1. Sn3NiSr in I4mm, No. 107: r2SCAN Ni 3d electron count per atom (filled states) 9.0, occupied Ni 3d band centre relative to EF -2.03 eV, Sn 5s electron count per atom (filled states) 1.6, occupied Sn 5s band centre relative to EF -7.35 eV, Sn 5p electron count per atom (filled states) 2.9, occupied Sn 5p band centre relative to EF -3.03 eV
2. CrVO4 in P2/c: r2SCAN+U CBM effective mass 1.60 m0
3. AgNaK2F6 in Fm-3m, No. 225: r2SCAN electric field gradient Vzz at K 0.00 ×10²¹ V/m², electric field gradient Vzz at Na 0.00 ×10²¹ V/m², electric field gradient Vzz at Ag 0.00 ×10²¹ V/m², electric field gradient Vzz at F 12.7 ×10²¹ V/m², EFG asymmetry parameter η at the F site 0.00
4. Ti4Ta2WMo2 in P-1: r2SCAN electric field gradient Vzz at Mo -4.60 ×10²¹ V/m², EFG asymmetry parameter η at the Mo site 0.19, abs(CQ) for Mo 2.45 MHz, highest zero-field quadrupole resonance frequency of the Mo nuclei 0.728 MHz